Simulation summary

At the HSE12 level, WMo$_{2}$STe$_{4}$Se (Cm) (remark: doubtful: it includes the strain energy of another functional's geometry) shows a mixing energy relative to WMo$_{2}$SSe$_{5}$ and WMo$_{2}$STe$_{5}$ in the Cm structure of 5.183 meV per atom. According to rev-vdW-DF2, WMo2STeSe4 (Cm) has a mixing energy relative to WMo$_{2}$SSe$_{5}$ and WMo$_{2}$STe$_{5}$ in the Cm structure of 6.851 meV per atom.